compound & case & theory & remark & result \\
\hline
otherwise Cl-terminated Si(001)-(2×1) & reaction SiF4(g) → SiF3* + F* (dissociative adsorption) at the two atoms of one dimer (bare Si and bare Si), cell area 2.36 nm² & r²SCAN+rVV10 & not checked against measurements & initial-state adsorption energy ΔE$_{ads}$ (negative if energetically favourable) -0.33 eV; final-state energy referenced to the separated reactants -1.82 eV \\
hydroxylated α-cristobalite SiO$_{2}$(101) with 4.9 single silanols per nm² & reaction O-Zr(NMe2)3* + H → O-Zr(NMe2)2(NMeCH2)* + H2 (hydrogen abstraction by a radical; following O-H* + Zr(NMe2)4 → O-Zr(NMe2)3* + HNMe2; the grafted Zr is bonded to one O and one OH of the surface), 1.63 nm² supercell & rev-vdW-DF2//r²SCAN+rVV10 & not checked against measurements & binding energy before reaction (negative if bound) -0.16 eV; energy of the separated products relative to the separated reactants -0.89 eV; energy change from separated reactants to products still adsorbed on the surface -0.99 eV; desorption energy of the gaseous product 0.10 eV \\